Computed values

DFT (PBEsol) run on LiBiO3 (lithium bismuthate) (R-3c) finished: formation energy = -1.3 eV per atom